DFT results

Formula & Symmetry & System & Method & Result \\
\hline
ordered Mg0.8Zn0.2O & R-3m & - & GGA-PBEsol & mean atomic volume 9.4 Å3/atom \\
NiW2 & I4/mmm & - & GGA-PBEsol & E_f 0.27 eV atom⁻¹ \\
Ti3CoPd2Ge3 & Amm2 & +2% uniaxial strain along [001] & r²SCAN & mean atomic volume 14.9 Å3/atom \\
diopside (CaMgO6Si2) & C2/c & -1% biaxial strain in the (001) plane & MACE-MPA-0+D3(BJ) (machine-learned potential) & strain energy 1.697 meV/atom; mean biaxial stress (tension positive) -2.547 GPa \\